Computed values

According to r²SCAN, hydrogen interstitial near the interface between monoclinic HfO2(001) and amorphous SiO2 (4.7 Å from interface 1 on the monoclinic HfO2 side, bound to 1 O in charge state +1 and 3 Hf in charge state -1) (remark: one site in one model; shallow levels aren't counted) has a favored charge state at EF = EV of monoclinic HfO2 of 1 e and a most stable charge state with the Fermi level at the conduction-band minimum of monoclinic HfO2 of -1 e.